[MACE-MPA-0 (machine-learned potential)] Hf4AlB2Te (P-6m2): shear modulus (Hill average) = 72.92 GPa, Young's modulus (Hill average) = 185.8 GPa, elastic constant C11 = 221.1 GPa, elastic constant C12 = 100.1 GPa, elastic constant C13 = 94.92 GPa, elastic constant C33 = 210.4 GPa
[PET-MAD-S 1.6 (machine-learned potential)] CuMgScZn (F-43m): volume = 16.7 Å³ per atom
[PBEsol] AlBN2 (P-4m2), biaxially strained by +2% in the (001) plane: energy relative to the unstrained cell = 9.581 meV/atom, mean in-plane stress, positive in tension = 9.491 GPa
[MACE-MPA-0 (machine-learned potential)] BIn2NP2 (Cm), under uniaxial strain of -2.25% in the [001] direction, other dimensions fixed: lowest optical phonon at the zone centre (negative if imaginary) = 67.08 cm⁻¹
[BLYP+D3(BJ)] Bi2CaO6 (P-31m) (remark: doubtful: it relaxed to a cell whose proportions differ from the given one's by over 8%): mean electron mass = 0.24 electron masses
[TM] Co7In (Fm-3m): energy of formation = 0.16 eV per atom
[PBEsol] Ag4Al3GaSc4 (Imm2): volume = 18.2 Å³ per atom
[rVV10] Mo3S6Te2Ti (P3m1), in the ZrMo3S6Te2 lattice: lowest optical phonon at the zone centre (negative if imaginary) = 12.39 cm⁻¹
[PBEsol] NiSbO2 (C2221): energy of formation = -0.83 eV per atom
[LDA] B4TiY (P6/mmm), in the YZrB4 lattice: calculated band gap = 0.00 eV
[HSE06] Au4Ni (I4/m) (remark: doubtful: the average over energy may be far from the value at the Fermi level itself, and can even change the other way): density of states within about 0.4 eV of the Fermi level = 0.381 states/eV per atom
[HSE06] cadmium chloride (CdCl2) (P42/mnm): calculated band gap = 3.91 eV [expt.: CdCl2 (phase not stated): band gap 6.7 eV (35 K, approximate, onset of interband transition above exciton peak, reflectance)]
[PET-OMAD-S (machine-learned potential)] AlAs3In3P (R3m): volume = 26.1 Å³ per atom
[PBEsol] AlAs3Ga2 (I-4m2), biaxially strained by -1% in the (001) plane (remark: without LO-TO splitting): top optical phonon = 379 cm⁻¹
[PBEsol] Mo3N5Ta2 (P-6m2) (remark: without LO-TO splitting): top optical phonon = 581 cm⁻¹
[PBEsol] ordered In0.5Al0.5Au (P4/mmm): volume = 18.2 Å³ per atom